r2SCAN predicts that pyrite-type platinum diphosphide has an avg. Bader vol. (Pt) of 17.4 Å³ and an avg. Bader vol. (P) of 14.7 Å³.
r²SCAN+rVV10 predicts that Cl6 Mg1 U1 in C2/m has a calculated E_g of 1.05 eV.
r²SCAN shifted to the HSE06 gap predicts that Cr1 La3 N5 in I4/mcm has a calculated optical absorption onset relative to E_g of 0.59 eV, an E_onset (direct absorption, α = 10/μm) of 2.43 eV, an α at 589 nm (direct transitions only) of 7.3 per μm and a photovoltaic efficiency limit of a 0.5 μm film from direct optical transitions of 22.3 %.
r2SCAN predicts that ordered Hf0.5Zr1.5SnN in P3m1 has a Hf 5d projected DOS at the Fermi level (states/eV per Hf atom) of 0.59, a Zr 4d projected DOS at the Fermi level (states/eV per Zr atom) of 0.64, a Sn 5s projected DOS at the Fermi level (states/eV per Sn atom) of 0.037, a Sn 5p projected DOS at the Fermi level (states/eV per Sn atom) of 0.20 and a N 2p projected DOS at the Fermi level (states/eV per N atom) of 0.096.
r²SCAN+rVV10 shifted to the HSE06 gap gives C11H10Cl2N2O4 in P-1 a refractive index extrapolated to infinite wavelength of 1.81, a high-frequency dielectric constant of 3.29, a refractive index at 589 nm of 1.91, a long-wavelength birefringence of 0.561, an optical birefringence at 589 nm of 0.740 and an E_onset (direct absorption, α = 1/μm) of 3.25 eV.
r²SCAN+U gives Cr1 O8 V3 Zn2 in R-3 a number of 3d electrons per zinc atom in filled states of 9.9, an occupied Zn 3d band centre relative to the VBM of -6.11 eV, a number of 3d electrons per chromium atom in filled states of 4.1, an occupied Cr 3d band centre relative to the VBM of -3.11 eV, a number of 3d electrons per vanadium atom in filled states of 3.1 and an occupied V 3d band centre relative to the VBM of -2.55 eV.
r2SCAN predicts that Au4 Cu1 Ga3 La2 in P-4m2 has a mean atomic volume of 20.6 Å3/atom.
r2SCAN predicts that Bi1 Ga1 Pt2 in P2_1/m has an interband ε_2 at 0.5 eV of 75, an interband ε_2 at 0.75 eV of 48, an interband ε_2 at 1 eV of 40, an interband ε_2 at 1.25 eV of 39, an interband ε_2 at 1.5 eV of 32 and an interband ε_2 at 2 eV of 17.